Calculated properties

DFT (LDA) gives 2L WSe$_{2}$ (R-type, AbA BcB → AbA CaC sliding) (out-of-plane pressure of 8 GPa, stacking labeled bottom to top, anions in uppercase) (remark: not checked against measurements) an in-plane lattice constant held at the single-layer value of 3.252 Å, a change in the vacuum-to-vacuum electric potential difference, top minus bottom of 291.7 mV, a switchable 2D sheet polarization (half the size of the change in dipole per area normal to the plane) of 1.291 pC/m, an energy barrier for interlayer sliding of 72.22 meV per unit cell, an area-normalised energy barrier to interlayer sliding of 7.883 meV Å⁻² and an ideal interlayer shear strength of 2104 MPa.
DFT (LDA) predicts that a bilayer of H-MoSTe (S-Mo-Te from the bottom) on WSe2 sliding from AbA BaB to AbA CbC stacking (sites lettered from the bottom, anions in capitals, strained to a common lattice) (remark: not checked against measurements) has an in-plane lattice constant of 3.271 Å, a change in the vacuum-to-vacuum electric potential difference, top minus bottom of -61.3 mV, a switchable 2D sheet polarization (half the size of the change in dipole per area normal to the plane) of 0.271 pC/m, a barrier to interlayer sliding (initial stacking AbA BaB) of 26.30 meV per unit cell, an E$_{barrier}$/area for interlayer sliding from AbA BaB of 2.837 meV Å⁻² and a barrier to interlayer slip out of AbA CbC stacking of 9.27 meV per unit cell.
r2SCAN+rVV10 predicts that a 5-layer stack of MoS2 in AbA CaC AcA BaB AbA stacking (sites labeled bottom to top, uppercase for anions and lowercase for cations) has an in-plane lattice constant held at the single-layer value of 3.171 Å.
rev-vdW-DF2 predicts that a 4-layer stack of InSe in AbbA CaaC AccA CbbC stacking (sites labeled bottom to top, uppercase for anions and lowercase for cations) (remark: not checked against measurements) has an in-plane lattice constant held at the single-layer value of 4.035 Å, a binding energy per pair of adjacent layers of 15.74 meV Å⁻², a Δφ (electrostatic potential in vacuum, above minus below) of 0.0 mV and an out-of-plane 2D polarization (positive upward) of 0.000 pC/m.
r2SCAN+rVV10 predicts that a 5-layer stack of WS2 in AbA BcB CbC BaB AcA stacking (sites labeled bottom to top, uppercase for anions and lowercase for cations) has an in-plane lattice constant held at the single-layer value of 3.173 Å.
rev-vdW-DF2 predicts that an antiparallel-stacked SnSe$_{2}$ bilayer (interlayer sliding, AbC AcB → AbC BaC) (+2% equibiaxial strain, bottom-up stacking notation, uppercase anions) (remark: not checked against measurements) has a unit-cell parameter frozen at the single-layer value for the imposed strain of 3.915 Å, a change in the vacuum-to-vacuum electric potential difference, top minus bottom of -76.8 mV, a switchable 2D sheet polarization (half the size of the change in dipole per area normal to the plane) of 0.340 pC/m, a monolayer (1L) 2D stiffness C11 of 52.4 N/m and a monolayer (1L) 2D stiffness C12 of 11.2 N/m.
DFT (LDA) gives a stack of α-In2Se3-type Ga2Se3 (fourfold side down), α-In2Se3-type Ga2Se3 (fourfold side up) and α-In2Se3-type Ga2Se3 (fourfold side down) (bottom to top) in AbBcA BaCcB CaAbC stacking (sites labeled bottom to top, uppercase for anions and lowercase for cations) (remark: not checked against measurements) an in-plane lattice constant held at the single-layer value of 3.736 Å, a Δφ (electrostatic potential in vacuum, above minus below) of -1172.7 mV and an out-of-plane 2D polarization (positive upward) of -10.383 pC/m.
rev-vdW-DF2 predicts that parallel-stacked bilayer BN sliding from the Ab Bc to the Ab Ca configuration (sites labeled bottom to top, uppercase for anions and lowercase for cations) (remark: not checked against measurements) has an in-plane lattice constant held at the single-layer value of 2.509 Å, a change in the vacuum-to-vacuum electric potential difference, top minus bottom of -266.9 mV, a switchable 2D sheet polarization (half the size of the change in dipole per area normal to the plane) of 1.181 pC/m, a monolayer (1L) 2D stiffness C11 of 290.0 N/m and a monolayer (1L) 2D stiffness C12 of 63.8 N/m.
rev-vdW-DF2 predicts that a bilayer of WSSe (Se-W-S from the bottom) on WSSe (S-W-Se from the bottom) sliding from AbA BcB to AbA CaC stacking (sites labeled bottom to top, uppercase for anions and lowercase for cations) (remark: not checked against measurements) has an in-plane lattice constant held at the single-layer value of 3.234 Å, a change in the vacuum-to-vacuum electric potential difference, top minus bottom of 78.3 mV, a switchable 2D sheet polarization (half the size of the change in dipole per area normal to the plane) of 0.347 pC/m, a monolayer (1L) 2D stiffness C11 of 137.3 N/m and a monolayer (1L) 2D stiffness C12 of 26.4 N/m.
r2SCAN+rVV10 gives an antiparallel bilayer of Bi2Se3 on InSe sliding from AbbA BaCbA to AbbA CbAcB stacking (stacking listed bottom to top, anions in uppercase, layers strained to a common in-plane lattice constant) (remark: not checked against measurements) an in-plane lattice constant of 4.071 Å, an InSe layer strain (biaxial) of 1.66 %, a Bi$_{2}$Se$_{3}$ layer strain (biaxial) of -1.35 %, a change in the vacuum-to-vacuum electric potential difference, top minus bottom of -17.7 mV, a switchable 2D sheet polarization (half the size of the change in dipole per area normal to the plane) of 0.078 pC/m and an interlayer binding energy (in AbbA CbAcB stacking) of 16.25 meV/Å².
r2SCAN+rVV10 gives a parallel bilayer of ZrSe2 sliding from AbC AbC to AbC BcA stacking (sites lettered from the bottom, anions in capitals) an in-plane lattice constant held at the single-layer value of 3.791 Å.
r2SCAN+rVV10 gives a stack of α-In2Se3 (fourfold side down), α-In2Se3 (fourfold side down) and α-In2Se3 (fourfold side up) (bottom to top) in AbBcA BaAcB AcBbA stacking (sites labeled bottom to top, uppercase for anions and lowercase for cations) (remark: not checked against measurements) an in-plane lattice constant held at the single-layer value of 4.028 Å and a magnitude of the electrostatic potential step across a lone α-In2Se3 layer on this lattice of 1.364 V.
optB86b-vdW gives a stack of MoSe2, MoSe2 and WSe2 (bottom to top) in AbA BaB CbC stacking (stacking listed bottom to top, anions in uppercase, layers strained to a common in-plane lattice constant) (remark: not checked against measurements) an in-plane lattice constant of 3.293 Å, a binding energy per pair of adjacent layers of 25.14 meV Å⁻², a Δφ (electrostatic potential in vacuum, above minus below) of 91.7 mV and an out-of-plane 2D polarization (positive upward) of 0.812 pC/m.
optB86b-vdW predicts that a parallel bilayer of GaSe sliding from AbbA BccB to AbbA CaaC stacking (sites lettered from the bottom, anions in capitals) (remark: not checked against measurements) has an in-plane lattice constant held at the single-layer value of 3.773 Å, a change in the vacuum-to-vacuum electric potential difference, top minus bottom of 48.6 mV, a switchable 2D sheet polarization (half the size of the change in dipole per area normal to the plane) of 0.215 pC/m, a monolayer (1L) 2D stiffness C11 of 73.6 N/m and a monolayer (1L) 2D stiffness C12 of 16.7 N/m.
optB86b-vdW gives PtS$_{2}$ on HfS$_{2}$ (antiparallel heterobilayer, AbC AcB → AbC BaC sliding) (stacking listed bottom to top, anions in uppercase, layers strained to a common in-plane lattice constant) (remark: not checked against measurements) an in-plane lattice constant of 3.576 Å, a change in the vacuum-to-vacuum electric potential difference, top minus bottom of -138.2 mV and a switchable 2D sheet polarization (half the size of the change in dipole per area normal to the plane) of 0.612 pC/m.
r2SCAN+rVV10 predicts that HfSe$_{2}$ on ZrSe$_{2}$ (antiparallel heterobilayer, AbC AcB → AbC BaC sliding) (stacking listed bottom to top, anions in uppercase, layers strained to a common in-plane lattice constant) (remark: not checked against measurements) has an in-plane lattice constant of 3.769 Å, a ZrSe$_{2}$ layer strain (biaxial) of -0.59 %, a HfSe$_{2}$ layer strain (biaxial) of 0.55 %, a change in the vacuum-to-vacuum electric potential difference, top minus bottom of -125.6 mV, a switchable 2D sheet polarization (half the size of the change in dipole per area normal to the plane) of 0.556 pC/m and an interlayer binding energy (in AbC AcB stacking) of 16.61 meV/Å².
optB86b-vdW gives a 4-layer stack of H-MoTe2 in AbA CaC AcA CaC stacking (sites lettered from the bottom, anions in capitals) (remark: not checked against measurements) an in-plane lattice constant held at the single-layer value of 3.518 Å, a binding energy per pair of adjacent layers of 25.71 meV Å⁻², a Δφ (electrostatic potential in vacuum, above minus below) of 56.1 mV and an out-of-plane 2D polarization (positive upward) of 0.497 pC/m.
r2SCAN+rVV10 predicts that an antiparallel bilayer of CdI2-type ZnCl2 on H-MoTe2 sliding from AbA BaC to AbA CbA stacking (stacking listed bottom to top, anions in uppercase, layers strained to a common in-plane lattice constant) (remark: not checked against measurements) has an in-plane lattice constant of 3.533 Å, a biaxial strain of the H-MoTe2 layer of -0.1 %, a biaxial strain of the CdI2-type ZnCl2 layer of 0.17 %, a change in the vacuum-to-vacuum electric potential difference, top minus bottom of 15.7 mV, a switchable 2D sheet polarization (half the size of the change in dipole per area normal to the plane) of 0.069 pC/m and an interlayer binding energy (BE) for the stacking sequence AbA BaC of 15.44 meV Å⁻².
DFT (LDA) gives a 3-layer stack of WSi2N4 in AbBcBbA BcCaCcB CbBaBbC stacking (sites labeled bottom to top, uppercase for anions and lowercase for cations) (remark: not checked against measurements) an in-plane lattice constant held at the single-layer value of 2.885 Å, a Δφ (electrostatic potential in vacuum, above minus below) of 139.7 mV and an out-of-plane 2D polarization (positive upward) of 1.237 pC/m.
rev-vdW-DF2 predicts that a parallel bilayer of SnS2 on H-MoTe2 sliding from AbA BcA to AbA CaB stacking (stacking listed bottom to top, anions in uppercase, layers strained to a common in-plane lattice constant) (remark: not checked against measurements) has an in-plane lattice constant of 3.592 Å.
rev-vdW-DF2 gives a bilayer of α-In2Se3-type Ga2S3 (fourfold side up) on α-In2Se3-type Ga2S3 (fourfold side down) sliding from AbBcA BaCcB to AbBcA CbAaC stacking (sites labeled bottom to top, uppercase for anions and lowercase for cations) (remark: not checked against measurements) an in-plane lattice constant held at the single-layer value of 3.616 Å, a change in the vacuum-to-vacuum electric potential difference, top minus bottom of -70.1 mV, a switchable 2D sheet polarization (half the size of the change in dipole per area normal to the plane) of 0.310 pC/m, a monolayer (1L) 2D stiffness C11 of 101.8 N/m and a monolayer (1L) 2D stiffness C12 of 41.5 N/m.
DFT (LDA) predicts that a stack of α-In2Se3-type In2S3 (fourfold side up), α-In2Se3-type In2S3 (fourfold side up) and α-In2Se3-type In2S3 (fourfold side down) (bottom to top) in AcBbA BaCcB CaAbC stacking (sites labeled bottom to top, uppercase for anions and lowercase for cations) (remark: not checked against measurements) has an in-plane lattice constant held at the single-layer value of 3.824 Å.
r2SCAN+rVV10 predicts that a 3-layer stack of GaS in AbbA BccB AbbA stacking (sites labeled bottom to top, uppercase for anions and lowercase for cations) has an in-plane lattice constant held at the single-layer value of 3.576 Å.
r2SCAN+rVV10 gives a stack of MoS2, WS2 and WS2 (bottom to top) in AbA BcB CbC stacking (stacking listed bottom to top, anions in uppercase, layers strained to a common in-plane lattice constant) (remark: not checked against measurements) an in-plane lattice constant of 3.173 Å, a MoS$_{2}$ layer strain (biaxial) of 0.05 %, a WS$_{2}$ layer strain (biaxial) of -0.02 %, a binding energy per pair of adjacent layers of 22.14 meV Å⁻², a Δφ (electrostatic potential in vacuum, above minus below) of -22.6 mV and an out-of-plane 2D polarization (positive upward) of -0.200 pC/m.